Task: estimate the DFT-LDA result for ordered Ge1.5Si1.5N4 in C2 (shear strain of +1.5% between the [010] and [001] directions).
Answer: elastic strain energy 1.301 meV/atom and shear component of the stress tensor 2.722 GPa

Task: estimate the PBE+U result for EuGe3V in P63/mmc.
Answer: magnetic moment 1.37 μB per atom

Q: What does SevenNet-l3i5 (machine-learned potential) give for AuGaSTe in Fmmm (at 1 GPa)?
A: The atomic volume is 21.9 A^3/atom.

Task: estimate the DFT (PBEsol) result for As2CaFeMn in I-4m2.
Answer: magnetic moment 0.50 μB per atom

Task: estimate the PBE+U result for Ca3CrIr2O9 in Cmcm.
Answer: atomic volume 12.0 A^3/atom

Task: estimate the PET-MAD-S 1.6 (machine-learned potential) result for Sc3GaN4 in R-3m.
Answer: K0 215 GPa

Q: What does PBE+D3(BJ) give for PtSSe3V in Pm?
A: The magnetic moment is 0.16 μB per atom.

Q: What does RPBE give for Ag3Br2F in P-3m1?
A: The direction-averaged hole mass mh (harmonic mean) is 0.862 mₑ, the modulus of rigidity (Hill average) is 5.55 GPa, the E_Hill is 15.75 GPa, the stiffness matrix element C11 is 44.46 GPa and the stiffness matrix element C12 is 32.93 GPa.